Simulation summary

[r²SCAN] AgZn2GaS4 (I-42m): mass per unit volume = 4.42 g/cc, energy above the convex hull of competing phases = 10 meV atom⁻¹, energy of cohesion = 3.34 eV/atom
[r²SCAN] Pd₃PtSe₄ (P4₂/m): mass per unit volume = 8.57 g/cc, energy above the convex hull of competing phases = 1 meV atom⁻¹, energy of cohesion = 3.90 eV/atom, electronic DOS g(E_F) = 0.04 per eV per atom
[r2SCAN+rVV10] HoP (Fm3̄m): mass per unit volume = 7.35 g/cc, energy above the convex hull of competing phases = -277 meV atom⁻¹, electronic DOS g(E_F) = 0.08 per eV per atom; vs observed: density = 7.304 g/cm³ (X-ray)
[r²SCAN] CaAuGe (Pnma): mass per unit volume = 8.16 g/cc, energy above the convex hull of competing phases = 35 meV atom⁻¹, energy of cohesion = 3.88 eV/atom, electronic DOS g(E_F) = 0.43 per eV per atom
[r²SCAN] Y₁₆Si₁₂S (P1), no spin: mass per unit volume = 4.28 g/cc, energy of cohesion = 5.14 eV/atom, electronic DOS g(E_F) = 0.519 per eV per atom
[r²SCAN] CaCu₂SiSe₂S₂ (C2): mass per unit volume = 4.08 g/cc, energy above the convex hull of competing phases = 57 meV atom⁻¹, energy of cohesion = 4.09 eV/atom
[r2SCAN+rVV10] CrSbSe₄ (P2/m): mass per unit volume = 5.72 g/cc, energy above the convex hull of competing phases = 17 meV atom⁻¹, energy of cohesion = 3.36 eV/atom, electronic DOS g(E_F) = 0.20 per eV per atom
[r2SCAN+rVV10] Rb₂SiAs₂ (Ibam): mass per unit volume = 3.65 g/cc, energy above the convex hull of competing phases = -93 meV atom⁻¹, energy of cohesion = 3.10 eV/atom
[r2SCAN+rVV10] PbGeTeO₆ (P312): mass per unit volume = 6.85 g/cc, energy above the convex hull of competing phases = -16 meV atom⁻¹, energy of cohesion = 4.47 eV/atom
[r2SCAN+rVV10] Chevrel-phase Mo₃Se₄: mass per unit volume = 6.70 g/cc, energy of cohesion = 4.71 eV/atom, electronic DOS g(E_F) = 0.647 per eV per atom; vs observed: density = 6.8 g/cm³ (X-ray density from lattice parameters)
[r²SCAN] D022 VAl3 (I4/mmm), no spin: mass per unit volume = 3.79 g/cc, energy of cohesion = 4.20 eV/atom, electronic DOS g(E_F) = 0.171 per eV per atom
[r²SCAN] CsHgBr₂Cl (P4/mmm): mass per unit volume = 5.25 g/cc, energy above the convex hull of competing phases = 29 meV atom⁻¹, energy of cohesion = 2.27 eV/atom, electronic DOS g(E_F) = 0.09 per eV per atom
[r²SCAN] V₂GaN (P6₃/mmc): mass per unit volume = 6.60 g/cc, energy above the convex hull of competing phases = -6 meV atom⁻¹, energy of cohesion = 5.09 eV/atom, electronic DOS g(E_F) = 0.68 per eV per atom
[optB86b-vdW] Sn₂O₃ (P2₁/c): mass per unit volume = 6.19 g/cc, energy above the convex hull of competing phases = 2 meV atom⁻¹
[r²SCAN] MgPd₃Ga₂ (P3̄m1): mass per unit volume = 9.02 g/cc, energy above the convex hull of competing phases = 14 meV atom⁻¹, energy of cohesion = 3.96 eV/atom, electronic DOS g(E_F) = 0.34 per eV per atom
[r2SCAN+rVV10] Ni₂HfSb (P6₃/mmc): mass per unit volume = 11.27 g/cc, energy above the convex hull of competing phases = 32 meV atom⁻¹, energy of cohesion = 5.38 eV/atom, electronic DOS g(E_F) = 0.66 per eV per atom
[r2SCAN+D4] AsSe2 (C2/m): mass per unit volume = 5.35 g/cc, energy above the convex hull of competing phases = 58 meV atom⁻¹
[r²SCAN] PbSn₃ (P4̄m2): mass per unit volume = 6.32 g/cc, energy above the convex hull of competing phases = 69 meV atom⁻¹, energy of cohesion = 3.08 eV/atom, electronic DOS g(E_F) = 0.09 per eV per atom
[PBEsol] Ti6ZnSb (Pm-3): mass per unit volume = 6.01 g/cc, energy above the convex hull of competing phases = 21 meV atom⁻¹, electronic DOS g(E_F) = 1.45 per eV per atom
[r2SCAN+D4] ScTeSe₂ (Cmcm): mass per unit volume = 5.89 g/cc, energy above the convex hull of competing phases = 310 meV atom⁻¹, electronic DOS g(E_F) = 0.36 per eV per atom
[optB88-vdW] ordered LaSe₁.₇₅S₀.₂₅ (P1): mass per unit volume = 6.11 g/cc, energy above the convex hull of competing phases = 4 meV atom⁻¹
[r2SCAN+rVV10] tetragonal GeS₂ (I4̄2d): mass per unit volume = 3.25 g/cc, energy above the convex hull of competing phases = -118 meV atom⁻¹, energy of cohesion = 3.80 eV/atom; vs observed: GeS2 (orthorhombic, Fdd2): density = 3.01 g/cm³ (298 K); GeS2 (phase not stated): cohesive energy = 3.63 eV per atom (heats of formation)
[r2SCANh] Zn₇PdIn₁₆O₃₂ (P4̄3m): mass per unit volume = 6.79 g/cc, energy above the convex hull of competing phases = 66 meV atom⁻¹
[r²SCAN] BaAg2O2 (I41/amd): mass per unit volume = 6.88 g/cc, energy above the convex hull of competing phases = 16 meV atom⁻¹, energy of cohesion = 3.96 eV/atom
[r²SCAN] PtGeSb (Pbca): mass per unit volume = 10.61 g/cc, energy above the convex hull of competing phases = -32 meV atom⁻¹, energy of cohesion = 4.50 eV/atom
[r²SCAN] Y7Al24CrO48 (C2): mass per unit volume = 4.10 g/cc, energy above the convex hull of competing phases = 58 meV atom⁻¹, energy of cohesion = 6.57 eV/atom
[r2SCAN+rVV10] SrYO (C2/m): mass per unit volume = 3.29 g/cc, energy above the convex hull of competing phases = 77 meV atom⁻¹, energy of cohesion = 5.15 eV/atom, electronic DOS g(E_F) = 0.68 per eV per atom
[r²SCAN] GeSeS (I2₁2₁2₁): mass per unit volume = 3.87 g/cc, energy above the convex hull of competing phases = 10 meV atom⁻¹, energy of cohesion = 3.46 eV/atom; vs observed: GeSeS (α): density = 4 g/cm³
[r²SCAN] Sc₇Ir₂S₂ (Imm2): mass per unit volume = 5.95 g/cc, energy above the convex hull of competing phases = 34 meV atom⁻¹, energy of cohesion = 5.63 eV/atom, electronic DOS g(E_F) = 0.51 per eV per atom
[r²SCAN] TiNi₆Sb (P4/mmm): mass per unit volume = 9.04 g/cc, energy above the convex hull of competing phases = 27 meV atom⁻¹, energy of cohesion = 4.64 eV/atom, electronic DOS g(E_F) = 0.45 per eV per atom
[r²SCAN] LiCrTi₂N₄ (Imma): mass per unit volume = 4.81 g/cc, energy above the convex hull of competing phases = 39 meV atom⁻¹, energy of cohesion = 5.59 eV/atom, electronic DOS g(E_F) = 0.04 per eV per atom
[r²SCAN] Fe₃B₂ (P4/mbm): mass per unit volume = 7.12 g/cc, energy above the convex hull of competing phases = -4 meV atom⁻¹, energy of cohesion = 5.52 eV/atom, electronic DOS g(E_F) = 0.43 per eV per atom